{"compound": "amorphous GaZnO_x (Ga/Zn = 5/1)", "system": "H atom (of a hydroxyl; nearest O at 0.993 and 1.68 Å; its O has Ga at 1.92 Å (which has 4 O), Ga at 1.95 Å (5 O)) at interstitial H (charge +1; as a hydroxyl; nearest metals Ga at 2.3 Å, Ga at 2.4 Å, Ga at 2.7 Å, Ga at 2.9 Å and Ga at 3.0 Å)", "method": "HSE06 on r2SCAN geometries", "remark": "such values missed their lab check, which had only other elements; a learned potential made the glass", "²H quadrupolar coupling constant (C_Q) [MHz]": 0.210, "asymmetry parameter η of the electric field gradient tensor": 0.11}